Simulation summary

1. ordered TlCl$_{0.5}$I$_{0.5}$ [No. 38], uniaxial strain ∥ [100]: -1.5%: GGA-PBEsol average electron effective mass 0.31 m0
2. CaSrSn$_2$O$_6$ [No. 123]: GGA-PBE average electron effective mass 0.19 m0
3. Pb$_2$ZrTiO$_6$ [No. 25], +4.5% biaxial strain parallel to (001): r²SCAN (remark: doubtful: the cells may differ in a second way, such as a distortion that only some of them made, so their differences needn't come from the stated change) average electron effective mass 1.33 m0
4. tetragonal zircon BiVO4 [I41/amd], +2.4% uniaxial strain along [110]: LDA average electron effective mass 1.11 m0
5. Y$_2$Sc$_2$InN$_5$ [No. 160], (11$\bar{2}$0) plane strained biaxially by -4.5%, remaining dimensions unchanged: AM05 (remark: doubtful) average electron effective mass 0.29 m0
6. rock-salt MgSe: AM05 average electron effective mass 0.29 m0
7. ordered PbS$_{0.5}$Se$_{0.5}$ [No. 129]: WC (remark: doubtful: the gap is so narrow that the bands may be inverted) average electron effective mass 0.12 m0
8. NaKNiF$_4$ [No. 107]: vdW-DF (remark: doubtful) average electron effective mass 1.60 m0
9. cubic Ba2BiTaO6 [Fm-3m], +2% uniaxial strain along [111]: r²SCAN average electron effective mass 0.71 m0
10. rutile ZnF$_2$, uniaxial strain ∥ [001]: -1.5%: LDA average electron effective mass 0.43 m0
11. Cu$_2$Sc$_2$S$_3$Se [No. 5], under 1.5 GPa: GGA-PBEsol average electron effective mass 0.89 m0
12. zabuyelite (Li$_2$CO$_3$) [No. 15], -0.75% biaxial strain parallel to (100): GGA-PBEsol average electron effective mass 1.79 m0